compound; symmetry; case; theory; remark; result
YAu2; I4/mmm; -; r2SCAN; -; density of states within about 0.4 eV of the Fermi level 0.355 states/eV per atom
Cu3Sn intermetallic; P6_3/mmc, #194; manganese incorporated on the copper sublattice, 8.33% Mn; HSE06; -; "density of states within about 0.4 eV of the Fermi level 0.214 states/eV per atom; spin polarisation near the Fermi level -2.23 %; net spin moment of the cell 4.092 μB; largest spin moment on one atom 4.254 μB"
ordered Zr0.5Ti1.5VC3; C2/m, #12; lead incorporated on the vanadium sublattice, 1 in 6; r2SCAN; -; density of states within about 0.4 eV of the Fermi level 0.310 states/eV per atom
RhHg2 intermetallic; P4/mmm, #123; cadmium incorporated on the mercury sublattice, 1 in 16; HSE06; -; density of states within about 0.4 eV of the Fermi level 0.285 states/eV per atom
ordered ZrTiGe0.5Si0.5; P4mm, #99; indium incorporated on the silicon sublattice, 1 in 4; LDA; -; density of states within about 0.4 eV of the Fermi level 0.896 states/eV per atom
Hf5Sn4; P63/mcm; neutral Hf vacancy (7-fold site), 36-atom cell; r2SCAN+SOC; -; density of states within about 0.4 eV of the Fermi level 0.569 states/eV per atom
Ir4Ni5 intermetallic; I4/mmm, #139; -; r2SCAN; -; density of states within about 0.4 eV of the Fermi level 1.390 states/eV per atom
PSU; P4/nmm, #129; chlorine incorporated on the sulfur sublattice, 1 in 8; MS-B86bl; -; "density of states within about 0.4 eV of the Fermi level 1.483 states/eV per atom; spin polarisation near the Fermi level 72.56 %; net spin moment of the cell 17.8 μB; largest spin moment on one atom 2.115 μB"
Zr3SnTe8 (zirconium tin telluride); P6_3mc, #186; neutral tellurium vacancy (site 4 of 4), 24-atom cell; PBEsol; -; density of states within about 0.4 eV of the Fermi level 0.420 states/eV per atom
ScPd7P2; I4/mmm; -; r2SCAN+rVV10; -; density of states within about 0.4 eV of the Fermi level 0.355 states/eV per atom
CSi11; P-4m2, #115; neutral carbon vacancy, 48-atom cell; LDA; -; density of states within about 0.4 eV of the Fermi level 0.091 states/eV per atom
Pt5TlAs; P4/mmm; neutral Pt vacancy (12-fold site), 28-atom cell; r2SCAN; -; density of states within about 0.4 eV of the Fermi level 0.257 states/eV per atom
Mo3Ni intermetallic; Pm-3n, #223; neutral molybdenum vacancy, 32-atom cell; r2SCAN+SOC; -; density of states within about 0.4 eV of the Fermi level 1.035 states/eV per atom
WP2; Cmc21; -; r2SCAN; -; density of states within about 0.4 eV of the Fermi level 0.164 states/eV per atom
A15 PdV3; -; cobalt incorporated on the vanadium sublattice, 1 in 24; HSE06; -; density of states within about 0.4 eV of the Fermi level 0.819 states/eV per atom
Ru2O5 (ruthenium oxide); C2/c, #15; carbon incorporated on the oxygen sublattice (site 3 of 3), 1 in 20; LDA; -; density of states within about 0.4 eV of the Fermi level 0.594 states/eV per atom
Hf2Ta3Nb2C7 (hafnium tantalum niobium carbide); R-3m, #166; silicon incorporated on the carbon sublattice (next to 3 Nb and 3 Ta), 14.3% Si; r2SCAN+SOC; -; density of states within about 0.4 eV of the Fermi level 0.395 states/eV per atom
L12 Pt3Ti; Pm-3m, #221; indium incorporated on the platinum sublattice, 8.33% In; r2SCAN; -; density of states within about 0.4 eV of the Fermi level 0.987 states/eV per atom
TiNbAl2 intermetallic; P4/mmm, #123; hafnium incorporated on the niobium sublattice, 1 in 8; HISS+SOC; -; density of states within about 0.4 eV of the Fermi level 0.406 states/eV per atom
LiCu8; C2/m; -; r2SCAN; -; density of states within about 0.4 eV of the Fermi level 0.283 states/eV per atom
ordered Ta1.5Nb1.5Pt; R32, #155; neutral antisite platinum on the niobium sublattice, 32-atom cell; HSE06; -; density of states within about 0.4 eV of the Fermi level 0.677 states/eV per atom
Cu3Au-type Ir3Nb; -; -; r2SCAN+rVV10; -; density of states within about 0.4 eV of the Fermi level 0.376 states/eV per atom
Mg6InSn intermetallic; P4/mmm, #123; thallium incorporated on the indium sublattice, 1 in 8; LDA; doubtful; density of states within about 0.4 eV of the Fermi level 0.392 states/eV per atom
ordered In0.6Al0.4As; C2/m, #12; neutral antisite indium on the aluminum sublattice, 30-atom cell; GAM; -; density of states within about 0.4 eV of the Fermi level 0.474 states/eV per atom
Ta3NbW4; Pmmm; Sc substituting for Ta (site 1 of 2), 16.7% Sc; rev-vdW-DF2; -; density of states within about 0.4 eV of the Fermi level 0.885 states/eV per atom
Cd3SnS4 (cadmium tin sulfide); P4/mmm, #123; -; r2SCAN+rVV10; -; density of states within about 0.4 eV of the Fermi level 0.100 states/eV per atom
MAX-phase AlNTi2; -; antimony incorporated on the titanium sublattice, 1 in 16; PBEsol; -; density of states within about 0.4 eV of the Fermi level 0.446 states/eV per atom
As2Cu6PS7; Cc, #9; middle pair; r2SCAN; -; "density of states within about 0.4 eV of the Fermi level 0.326 states/eV per atom; interaction energy of the pair (negative for attraction) -0.004 eV"
VWRh6 intermetallic; P-6m2, #187; neutral interstitial nitrogen atom, 24-atom cell; r2SCAN; -; density of states within about 0.4 eV of the Fermi level 0.724 states/eV per atom
ordered Hf0.5Zr0.25Ti0.25Se2; C2/m, #12; -; LDA; -; density of states within about 0.4 eV of the Fermi level 0.188 states/eV per atom
Ni3Au intermetallic; I4/mmm, #139; -; mBEEF; -; "density of states within about 0.4 eV of the Fermi level 1.080 states/eV per atom; spin polarisation near the Fermi level -72.16 %; largest spin moment on one atom 0.749 μB"
Au4Ga4NiPd3Pt4; I4mm, #107; -; HSE12s; -; "density of states within about 0.4 eV of the Fermi level 0.219 states/eV per atom; energy of mixing from PtPdAuGa and PtNiAuGa in the P4mm structure 10.03 meV/atom"